First-principles data

La substituting for Mg (site 1 of 2) in Zn₂MgO₃ (space group P3m1, no. 156) (1 in 6) was studied in WC (remark: doubtful: it includes the strain energy of another functional's geometry), where its substitution energy E_sub equals 0.31 eV. Within rev-vdW-DF2, As substituting for Bi (3-fold site) in beta-BiI (space group C2/m) (1 in 12) is found to have a substitution energy E_sub of 0.12 eV. Within r²SCAN+SOC, P substituting for Ge in SnGe (space group P-3m1, no. 164) (1 in 18) (remark: doubtful: it includes the strain energy of another functional's geometry) is found to have a substitution energy E_sub of 0.58 eV. Within GGA-PBE, Al substituting for Ge in GeSiO4 (space group P-421m) (1 in 4) (remark: doubtful: it includes the strain energy of another functional's geometry) is found to have a substitution energy E_sub of -2.64 eV. Sb substituting for Mo (site 2 of 2) in Mo₃TiN₄ (space group P-6m2, no. 187) (1 in 12) was studied in MACE-MPA-0 (machine-learned potential), where its substitution energy E_sub equals 4.68 eV. Within optB88-vdW, vanadium substituting for W in hexagonal tungsten disilicide (1 in 9) (remark: doubtful: it includes the strain energy of another functional's geometry) is found to have a substitution energy E_sub of -0.94 eV. Zn substituting for Na in ScNaO₂ (space group R-3m, no. 166) (under +4.5% of biaxial strain in the (0001) plane, 1 in 7) was studied in MACE-MPA-0 (machine-learned potential), where its substitution energy E_sub equals 2.63 eV. Si substituting for Ga in InGaSe3 (space group R32) (1 in 6) was studied in GGA-PBEsol, where its substitution energy E_sub equals 0.87 eV. Within LDA, Pb substituting for In in AlInPSb (space group P3m1, no. 156) (1 in 9) (remark: doubtful: it includes the strain energy of another functional's geometry) is found to have a substitution energy E_sub of 1.09 eV. Ge substituting for Ga (site 1 of 5) in AlGa₅As₆ (space group P3m1, no. 156) (1 in 15) was studied in GGA-PBE (remark: doubtful), where its substitution energy E_sub equals 1.02 eV. Within optB88-vdW, Si substituting for In in In₂Sc₃N₅ (space group R-3m, no. 166) (1 in 6) (remark: doubtful: it includes the strain energy of another functional's geometry) is found to have a substitution energy E_sub of -0.24 eV. A substitutional Si atom in Se (selenium) (space group P3₁21, no. 152) (1 in 27) was studied in MACE-MPA-0+D3(BJ) (machine-learned potential), where its substitution energy E_sub equals 0.01 eV. Within r²SCAN, S substituting for Cl (site 2 of 4) in KFeCl₄ (potassium tetrachloroferrate(III)) (space group P2₁/c, no. 14) (1 in 16) is found to have a substitution energy E_sub of 2.54 eV. Zn substituting for Al in Ga₃AlSb₄ (space group P-43m, no. 215) (1 in 4) was studied in PET-OMAD-S (machine-learned potential), where its substitution energy E_sub equals 0.37 eV. Within r²SCAN, Ti substituting for Zr (6-fold site) in Ru₂Zr₄N (space group Fd-3m, no. 227) (1 in 16) is found to have a substitution energy E_sub of -0.36 eV. A substitutional Ge atom in α-tin (1 in 32) was studied in PET-OMat-S (machine-learned potential), where its substitution energy E_sub equals 0.16 eV. Mn substituting for Li in CsLi2Cl3 (space group Cmcm) (1 in 8) was studied in GGA-PBEsol, where its substitution energy E_sub equals 4.13 eV. Within PET-OMat-S (machine-learned potential), I substituting for S in NbWS2Se2 (space group P-6m2) (1 in 8) (remark: doubtful: it includes the strain energy of another functional's geometry) is found to have a substitution energy E_sub of 1.66 eV. N substituting for C (next to 4 Si) in WSiC₂ (space group P3m1, no. 156) (1 in 16) was studied in LAK (remark: doubtful: it includes the strain energy of another functional's geometry), where its substitution energy E_sub equals -1.21 eV. Nb substituting for Mo in a sheet of MoWO₄ (1 in 6) was studied in GGA-PBEsol, where its substitution energy E_sub equals -1.26 eV. Within r²SCAN, As substituting for Se (site 1 of 3) in Zn6S2Se3Te (space group P3m1) (1 in 9) is found to have a substitution energy E_sub of 1.98 eV. Within GGA-PBEsol, Ge substituting for P (site 2 of 2) in B₅P₃As₂ (space group Imm2, no. 44) (1 in 9) (remark: doubtful) is found to have a substitution energy E_sub of 1.90 eV. Within MACE-MPA-0 (machine-learned potential), O substituting for N (next to 3 Hf and 3 Zr) in Hf2Zr2N3 (space group R3m) (under -0.8% of biaxial strain in the (0001) plane (on the ordered crystal's own axes), 1 in 12) is found to have a substitution energy E_sub of -1.54 eV. Within revTPSS, Te substituting for Sb in Ga2AsSb (space group P3m1) (1 in 9) (remark: doubtful: it includes the strain energy of another functional's geometry) is found to have a substitution energy E_sub of 0.01 eV. Zn substituting for In in InSc₂N₃ (space group P-3m1, no. 164) (1 in 6) was studied in PW91 (remark: doubtful: it includes the strain energy of another functional's geometry), where its substitution energy E_sub equals 0.75 eV. Within GGA-PBE, In substituting for Sn in cubic barium stannate (1 in 8) is found to have a substitution energy E_sub of 1.83 eV. Within GGA-PBEsol, Zn substituting for B in RbBF₄ (rubidium tetrafluoroborate) (space group Cmcm, no. 63) (1 in 6) is found to have a substitution energy E_sub of 6.34 eV. Within vdW-DF2, In substituting for Si in PbSiC2 (space group P-4m2) (1 in 8) (remark: doubtful: it includes the strain energy of another functional's geometry) is found to have a substitution energy E_sub of 1.98 eV. Within PET-OMat-S (machine-learned potential), Sb substituting for Mo (next to 6 S) in CrMo₃S₄Se₄ (space group P3m1, no. 156) (1 in 9) (remark: doubtful: it includes the strain energy of another functional's geometry) is found to have a substitution energy E_sub of 4.98 eV. Within LDA, Ge substituting for As (site 1 of 2) in Ga₃NAs₂ (space group P3m1, no. 156) (1 in 8) is found to have a substitution energy E_sub of 0.92 eV. La substituting for Sr in AlAg₂SrSb (space group I4mm, no. 107) (1 in 5) was studied in PET-OMAD-S (machine-learned potential), where its substitution energy E_sub equals -0.54 eV. Within MACE-MPA-0 (machine-learned potential), Ag substituting for Na in NaI (sodium iodide) (space group Fm-3m, no. 225) (1 in 16) is found to have a substitution energy E_sub of 2.26 eV.